Simulation summary

With r²SCAN ΔSCF, we obtain for an oxygen divacancy in wurtzite BeO in P63mc (charge +2, atom: Be with 3 O at 1.59 to 2.06 Å and 1 Be at 2.25 Å, 1.4 Å from the defect) (remark: such values missed their lab check, which had only other elements; functionals differ on Be's initial-state shifts) an initial-state part of the Be 1s shift (relative to the perfect crystal) of 1.62 eV and a final-state (screening) part of the Be 1s shift (relative to the perfect crystal) of -0.77 eV.